DFT results

clean (0001) facet of Ru, reaction HfCp(OMe)3 → C8H13HfO3* + H* (by C-H scission; HfCp(OMe)3 = (cyclopentadienyl)trimethoxohafnium) at a full inhibitor layer of acetylacetone (enol) (bound by Hacac → C5H7O2* + ½ H2; 2.5 per nm²), 1.57 nm² supercell, gas pressure 10 Pa
functional: transition-state theory on optB88-vdW//r²SCAN+rVV10
remark: not checked against measurements; the inhibitors move aside, over an unknown barrier; with estimated vibrations
Arrhenius activation energy for reaction from the adsorbed state (250 °C): 1.10 eV
log10 of the forward rate constant from the adsorbed state (s⁻¹) at 250 °C: -2.3
log10 of the backward rate constant (s⁻¹) at 250 °C: 9.9
log10 of the reactive sticking probability at 250 °C: -11.7

polar orthorhombic (Pca21) ZrO2 with Gd on 12.5% of the cation sites and Nb on 12.5% of the cation sites, stress-free, one quasi-random Zr24Gd4Nb4O64 cell, uniform polarization reversal through the tetragonal structure
functional: PBEsol
remark: the same calculation in r2SCAN+rVV10 missed its lab check; real films switch at far lower fields
intrinsic coercive field for forward switching, from the steepest slope of the energy path: 5.7 MV/cm
homogeneous-switching coercive field from the path's steepest slope, backward: 7.5 MV/cm

gas-phase electron-impact dissociative ionization e + BCl(AsH3) → B(AsH3)⁺ + Cl + 2e
functional: B2GP-PLYP-D3(BJ)//ωB97X-D3(BJ)
remark: not checked against measurements; the neutral has a lower form
minimum energy thermochemically required for the reaction at 0 K: 11.72 eV

short-circuited thin-film capacitor of (001)-oriented P4mm KNbO3 contacted by the LaO planes of two LaNiO3(001) electrodes, ferroelectric thickness 17 cation layers, NbO2 terminal planes, cubic perovskite LaNiO3 contacts strained to match the film, ideally abrupt interfaces, one domain
functional: LDA on r²SCAN+rVV10 geometries
remark: the same calculation in HSE06 missed its lab check; sensitive to the k-mesh; carriers spilled into the film in r2SCAN+rVV10, so barriers and fields reflect a pinned band edge, not the interface; rough, as the potential in the film isn't linear
n-type SBH (polarization away from the interface): -0.36 eV
electron injection barrier at the electrode to which the polarization points: -0.41 eV
hole Schottky barrier height with polarization pointing away from the interface: 1.87 eV
hole barrier Φh at the interface with positive bound polarization charge: 1.92 eV